First-principles data

compound & space group & functional & calculated minimum direct band gap (G0W0+SOC) [eV] & calculated minimum direct gap minus fundamental gap from G0W0 with spin-orbit coupling [eV] \\
\hline
Sr10Sb2Te7 & #166 & G₀W₀@r²SCAN (with r²SCAN's spin-orbit coupling added) & 2.33 & 0.35 \\
Cd3SiAs2S2 & #115 & G₀W₀@r²SCAN (with r²SCAN's spin-orbit coupling added) & 0.53 & 0.00 \\
LuAlO3 & Ia-3 & G₀W₀@r²SCAN (with r²SCAN's spin-orbit coupling added) & 7.04 & 0.13 \\
CsSc3Te5 & C2/m & G₀W₀@r²SCAN (with r²SCAN's spin-orbit coupling added) & 1.44 & 0.15 \\
ordered Hf0.75Zr0.25O2 & #111 & G₀W₀@r²SCAN (with r²SCAN's spin-orbit coupling added) & 6.68 & 0.08 \\
ordered Mg0.75Cd0.25S & #221 & G₀W₀@r²SCAN (with r²SCAN's spin-orbit coupling added) & 2.83 & 0.89 \\
thortveitite-type scandium pyrogermanate & - & G₀W₀@r²SCAN (with r²SCAN's spin-orbit coupling added) & 7.15 & 0.00 \\
CsSbSe3 & #71 & G₀W₀@r²SCAN (with r²SCAN's spin-orbit coupling added) & 1.71 & 0.02 \\
α-cristobalite SiO2 & P41212 & G₀W₀@r²SCAN & 9.60 & 0.00 \\
Ca3GeSe2S2 & #4 & G₀W₀@r²SCAN (with r²SCAN's spin-orbit coupling added) & 2.09 & 0.00 \\
ordered SiTe0.5Se1.5 & #102 & G₀W₀@r²SCAN (with r²SCAN's spin-orbit coupling added) & 1.95 & 0.43 \\
B4As3S4 & #147 & G₀W₀@r²SCAN (with r²SCAN's spin-orbit coupling added) & 2.34 & 0.45 \\
CdZn2BeTe4 & #31 & G₀W₀@r²SCAN (with r²SCAN's spin-orbit coupling added) & 2.59 & 0.00 \\
Li2Sn3O7 & #2 & G₀W₀@r²SCAN (with r²SCAN's spin-orbit coupling added) & 4.75 & 0.08 \\
alpha-PbO2-type GeO2 & Pbcn & G₀W₀@r²SCAN (with r²SCAN's spin-orbit coupling added) & 4.51 & 0.00 \\
Ca2AlNbO6 & #146 & G₀W₀@r²SCAN (with r²SCAN's spin-orbit coupling added) & 6.23 & 0.01 \\
PbO & P4/nmm & G₀W₀@r²SCAN (with r²SCAN's spin-orbit coupling added) & 3.20 & 0.65 \\
Zn2BeTe3 & Cmc21 & G₀W₀@r²SCAN (with r²SCAN's spin-orbit coupling added) & 2.78 & 0.00 \\
Ca3Ga3SbSi2O14 & P321 & G₀W₀@r²SCAN (with r²SCAN's spin-orbit coupling added) & 6.65 & 0.07 \\
Ba5In3HfTa3O18 & #156 & G₀W₀@r²SCAN (with r²SCAN's spin-orbit coupling added) & 4.67 & 0.52 \\
Na2PdBr2Cl2 & #64 & G₀W₀@r²SCAN (with r²SCAN's spin-orbit coupling added) & 2.11 & 0.04 \\
BeZnSn2As4 & #82 & G₀W₀@r²SCAN (with r²SCAN's spin-orbit coupling added) & 1.12 & 0.00 \\
ZrW2O8 & C2 & G₀W₀@r²SCAN (with r²SCAN's spin-orbit coupling added) & 4.29 & 1.19 \\
Ag2Hg2SiSeS4 & #5 & G₀W₀@r²SCAN (with r²SCAN's spin-orbit coupling added) & 1.41 & 0.00 \\